At the PET-MAD-S 1.6 (machine-learned potential) level, Sc3GaAlSb5 [Imm2] shows a ΔHf of -0.4 eV per atom.
At the r2SCAN level, Sr4SbPBr2 [P2_1/m] shows a reciprocal of the direction-averaged inverse hole effective mass of 0.643 m_e.
According to rVV10, AsOF [Cc] has an electron band mass of 0.75 m_e.
According to r2SCAN, Rb4In4As3P [P1] has a reciprocal of the direction-averaged inverse hole effective mass of 0.870 m_e.
According to PBEsol, TaFeNi2 [P4/mmm] has a ΔHf of -0.3 eV per atom.
At the r2SCAN level, YFeZn5 [P4/mmm] (remark: not the ground state) shows a volume of 18 Å^3/atom.
At the LDA level, HfPdNiAl [P-3m1] shows a DOS within ~0.2 eV of EF of 0.552 states/eV per atom.
According to PBEsol, Hf3Rh2CoAl3 [P-62m] has a ΔHf of -0.7 eV per atom.
At the MACE-MPA-0 (machine-learned potential) level, NbMnNiAl [F-43m] (on the lattice of NbMnIrAl) shows a B0 of 94 GPa.
At the SevenNet-l3i5 (machine-learned potential) level, Pb5Ge3O8 [I4mm] shows a lowest ω_opt(Γ) (< 0 if imaginary) of -165.1 cm⁻¹.
According to r2SCAN, TaW5Mo [Fmm2] has a DOS within ~0.2 eV of EF of 0.382 states/eV per atom.
At the r2SCAN level, Pb4SnSe2Te3 [R-3m] (+1.5% biaxial strain in the (0001) plane) shows a strain energy of 2.932 meV atom⁻¹ and a mean in-plane stress (negative in compression) of 0.972 GPa.
According to HSE06, ordered Ga0.5Al0.5As [P3m1] (on the lattice of GaAlP2) has an average nearest-neighbor distance of 2.367 Å and an average As-site bond length (4 nearest neighbors) of 2.369 Å.
According to PBEsol, Hf2ZrVMn2Si4 [Cm] (+2.4% uniaxial strain along [010]) has a volume of 15 Å^3/atom.
At the PET-OMAD-S (machine-learned potential) level, V3PtB4 [Pmmm] shows a ΔHf of -0.8 eV per atom.
According to LDA+U, RuAg2O2F4 [C2/m] has a volume of 13 Å^3/atom.
According to r2SCAN, PbCa2CuSi2O8 [P-3m1] has a volume of 12 Å^3/atom.
At the HSE06 level, BeHg3STe3 [Amm2] shows a theoretical direct gap Eg,dir of 0.503 eV and a reciprocal of the direction-averaged inverse hole effective mass of 0.128 m_e.
According to r2SCAN, Ca3MgMo4O16 [C2] (+4.5% shear strain between [001] and [010]) has a strain energy of -1.140 meV atom⁻¹ and a shear stress component of -0.268 GPa.
According to r2SCAN, Nb3Au2 [I4/mmm] (-1% biaxial strain in the (001) plane) has a DOS within ~0.2 eV of EF of 0.659 states/eV per atom, a strain energy of 3.377 meV atom⁻¹ and a mean in-plane stress (negative in compression) of -2.880 GPa.
According to HSE06, Ta2PtSi2 [Immm] has a theoretical E_gap of 0.0 eV.
At the r2SCAN level, Cu6InSn [P-6m2] (-0.75% biaxial strain in the (0001) plane) shows a DOS within ~0.2 eV of EF of 0.292 states/eV per atom, a strain energy of 1.238 meV atom⁻¹ and a mean in-plane stress (negative in compression) of -1.325 GPa.
At the LDA level, IrCu5 [R32] shows a DOS within ~0.2 eV of EF of 0.468 states/eV per atom.
According to SOGGA11, Zr2AuZn3 [R-3m] has a ΔHf of -0.3 eV per atom.